Computed values

Compound	Case	Method	Remark	Result
HfAl₂O₅ glass	one Ar atom, at one cell's bottleneck, in a ring of 4 Al, 2 Hf and 6 O atoms, centred 1.37 Å from the nearest atom of the undisturbed glass, closest contact Ar to Al 2.30 Å	PBE0-D3(BJ) on r2SCAN+rVV10 geometries	not checked against measurements; a learned potential made the glass; bonds of the glass change; the top is approximate, as no saddle converged	E_a for permeation (highest transition state on the easiest route through the glass vs. the free gas) 5.16 eV; overall diffusion barrier along the optimal minimum-energy path (MEP) through the glass, referenced to the lowest-energy site 3.64 eV
TiSi₂O₆ glass	one CO2 molecule, at one cell's bottleneck, in a ring of 7 Si and 7 O atoms, centred 1.74 Å from the nearest atom of the undisturbed glass, closest contact C to O 2.56 Å	rev-vdW-DF2 on r2SCAN+rVV10 geometries	not checked against measurements; a learned potential made the glass; for the intact gas, which may also react with the glass	E_a for permeation (highest transition state on the easiest route through the glass vs. the free gas) 1.10 eV; overall diffusion barrier along the optimal minimum-energy path (MEP) through the glass, referenced to the lowest-energy site 1.59 eV
MgAl₂O₄ glass	one He atom	r2SCAN on r2SCAN+rVV10 geometries	not checked against measurements; a learned potential made the glass	median of E_TS − E_gas for permeation over 5 cells (TS: highest point of the easiest path through the glass, gas: free-gas reference state) 1.60 eV; activation energy for diffusion, from the most stable site to the top of the easiest path through the glass (median of 5 cells) 1.27 eV
amorphous SiO2 of low density	one CO2 molecule, at one cell's bottleneck, centred 2.91 Å from the nearest atom of the undisturbed glass, closest contact O to O 2.93 Å	PBE0-D3(BJ) on r2SCAN+rVV10 geometries	not checked against measurements; the glass is a bond-switching model; one of the path's saddles is unconfirmed, so the barrier may be too low; the top is approximate, as no saddle converged	E_a for permeation (highest transition state on the easiest route through the glass vs. the free gas) -0.29 eV; overall diffusion barrier along the optimal minimum-energy path (MEP) through the glass, referenced to the lowest-energy site 0.10 eV
MgSiO₃ glass	one H2O molecule, at one cell's bottleneck, in a ring of 2 Mg, 5 Si and 7 O atoms, centred 1.75 Å from the nearest atom of the undisturbed glass, closest contact H to O 1.85 Å	PBE0-D3(BJ) on r2SCAN+rVV10 geometries	not checked against measurements; a learned potential made the glass; for the intact gas, which may also react with the glass; one of the path's saddles is unconfirmed, so the barrier may be too low; a lower path may be missing	E_a for permeation (highest transition state on the easiest route through the glass vs. the free gas) 1.27 eV; overall diffusion barrier along the optimal minimum-energy path (MEP) through the glass, referenced to the lowest-energy site 2.08 eV
As₂Se₃ glass	one NO molecule, in the limiting constriction of one cell, whose centre lies 1.96 Å from the nearest atom of the undistorted network, shortest contact 2.66 Å for N···Se	rev-vdW-DF2 on r2SCAN+rVV10 geometries	not checked against measurements; a learned potential made the glass; the search can miss sites where the gas takes an electron or reacts	E_a for permeation (highest transition state on the easiest route through the glass vs. the free gas) 0.28 eV; overall diffusion barrier along the optimal minimum-energy path (MEP) through the glass, referenced to the lowest-energy site 0.64 eV
GeSe glass	one Ar atom, at one cell's bottleneck, in a ring of 10 Ge and 6 Se atoms, centred 2.32 Å from the nearest atom of the undisturbed glass, closest contact Ar to Se 2.97 Å	PBE0-D3(BJ) on r2SCAN+rVV10 geometries	not checked against measurements; a learned potential made the glass; the top is approximate, as no saddle converged	E_a for permeation (highest transition state on the easiest route through the glass vs. the free gas) 1.03 eV; overall diffusion barrier along the optimal minimum-energy path (MEP) through the glass, referenced to the lowest-energy site 1.26 eV
amorphous SiO2 with one OH group to six Si (modelled as Si36O75H6)	one Cl2 molecule, at one cell's bottleneck, in a ring of 8 Si and 8 O atoms, centred 0.69 Å from the nearest atom of the undisturbed glass, closest contact Cl to H 2.17 Å	r2SCAN on r2SCAN+rVV10 geometries	not checked against measurements; the glass is a bond-switching model; a lower path may be missing	E_a for permeation (highest transition state on the easiest route through the glass vs. the free gas) 2.67 eV; overall diffusion barrier along the optimal minimum-energy path (MEP) through the glass, referenced to the lowest-energy site 2.83 eV
GeSe₂ glass	one Kr atom, in the limiting constriction of one cell, whose centre lies 2.32 Å from the nearest atom of the undistorted network, shortest contact 3.37 Å for Kr···Se	r2SCAN+rVV10	not checked against measurements; a learned potential made the glass	E_a for permeation (highest transition state on the easiest route through the glass vs. the free gas) 0.78 eV; overall diffusion barrier along the optimal minimum-energy path (MEP) through the glass, referenced to the lowest-energy site 1.05 eV; change in the permeation barrier due to zero-point motion 0.01 eV
CaMgSi₂O₆ glass	one triplet O2 molecule, at one cell's bottleneck, in a ring of 1 Ca, 5 Si and 6 O atoms, centred 1.24 Å from the nearest atom of the undisturbed glass, closest contact O to Ca 2.34 Å	r2SCAN on r2SCAN+rVV10 geometries	not checked against measurements; a learned potential made the glass; bonds of the glass change; the search can miss sites where the gas takes an electron or reacts; a lower path may be missing	E_a for permeation (highest transition state on the easiest route through the glass vs. the free gas) 2.61 eV; overall diffusion barrier along the optimal minimum-energy path (MEP) through the glass, referenced to the lowest-energy site 2.05 eV
silicon-rich hydrogenated amorphous silicon nitride (SiN:H) with 13% H (modelled as Si52N56H16)	one Ar atom, at one cell's bottleneck, in a ring of 6 Si and 4 N atoms, centred 1.06 Å from the nearest atom of the undisturbed glass, closest contact Ar to H 2.13 Å	r2SCAN on r2SCAN+rVV10 geometries	not checked against measurements; the glass is a bond-switching model	E_a for permeation (highest transition state on the easiest route through the glass vs. the free gas) 5.67 eV; overall diffusion barrier along the optimal minimum-energy path (MEP) through the glass, referenced to the lowest-energy site 5.09 eV
La₂Si₂O₇ glass	one He atom, at one cell's bottleneck, in a ring of 2 La, 2 Si and 4 O atoms, centred 1.91 Å from the nearest atom of the undisturbed glass, closest contact He to O 2.24 Å	r2SCAN+rVV10	not checked against measurements; a learned potential made the glass	E_a for permeation (highest transition state on the easiest route through the glass vs. the free gas) 0.97 eV; overall diffusion barrier along the optimal minimum-energy path (MEP) through the glass, referenced to the lowest-energy site 0.92 eV; change in the permeation barrier due to zero-point motion 0.07 eV
GeS₂ glass	one H2O molecule, in the limiting constriction of one cell, whose centre lies 2.97 Å from the nearest atom of the undistorted network, shortest contact 2.76 Å for H···S	PBE0-D3(BJ) on r2SCAN+rVV10 geometries	not checked against measurements; a learned potential made the glass; what the saddle joins is unconfirmed; the top is approximate, as no saddle converged	E_a for permeation (highest transition state on the easiest route through the glass vs. the free gas) -0.14 eV; overall diffusion barrier along the optimal minimum-energy path (MEP) through the glass, referenced to the lowest-energy site 0.48 eV
Ga₂O₃ glass	one Kr atom, at one cell's bottleneck, in a ring of 6 Ga and 6 O atoms, centred 1.96 Å from the nearest atom of the undisturbed glass, closest contact Kr to O 2.52 Å	PBE0-D3(BJ) on r2SCAN+rVV10 geometries	not checked against measurements; a learned potential made the glass; bonds of the glass change; the barrier is only a lower bound for its path; a lower path may be missing	E_a for permeation (highest transition state on the easiest route through the glass vs. the free gas) 4.78 eV; overall diffusion barrier along the optimal minimum-energy path (MEP) through the glass, referenced to the lowest-energy site 3.52 eV
amorphous Si₄₄O₆₆ cell representing SiOₓ at x = 1.5	one He atom, at one cell's bottleneck, in a ring of 7 Si and 6 O atoms, centred 2.16 Å from the nearest atom of the undisturbed glass, closest contact He to O 2.34 Å	rev-vdW-DF2 on r2SCAN+rVV10 geometries	not checked against measurements; the glass is a bond-switching model	E_a for permeation (highest transition state on the easiest route through the glass vs. the free gas) 0.36 eV; overall diffusion barrier along the optimal minimum-energy path (MEP) through the glass, referenced to the lowest-energy site 0.42 eV
LaAlO₃ glass	one He atom, at one cell's bottleneck, in a ring of 1 Al, 3 La and 4 O atoms, centred 1.21 Å from the nearest atom of the undisturbed glass, closest contact He to O 2.15 Å	rev-vdW-DF2 on r2SCAN+rVV10 geometries	not checked against measurements; a learned potential made the glass; bonds of the glass change; the top is approximate, as no saddle converged	E_a for permeation (highest transition state on the easiest route through the glass vs. the free gas) 1.35 eV; overall diffusion barrier along the optimal minimum-energy path (MEP) through the glass, referenced to the lowest-energy site 1.14 eV
Y₂Si₂O₇ glass	one triplet O2 molecule	r2SCAN+rVV10	not checked against measurements; a learned potential made the glass; the search can miss sites where the gas takes an electron or reacts; in some cells a lower path may be missing, or what the saddle joins is unconfirmed, or the barrier is only a lower bound for its path, or the gas is partly an ion, which semilocal DFT favours, or some of the gas's spin passes to the glass, or one of the path's saddles is unconfirmed, so the barrier may be too low, or the top is approximate, as no saddle converged	median of E_TS − E_gas for permeation over 5 cells (TS: highest point of the easiest path through the glass, gas: free-gas reference state) 2.69 eV; ZPVE-corrected permeation energy barrier (top of the easiest percolation path through the glass, free gas taken as zero, median over 5 cells) 2.74 eV; activation energy for diffusion, from the most stable site to the top of the easiest path through the glass (median of 5 cells) 2.49 eV; zero-point-corrected migration barrier (maximum along the most favorable pathway through the glass, referenced to the deepest site, median of 5 simulation cells) 2.49 eV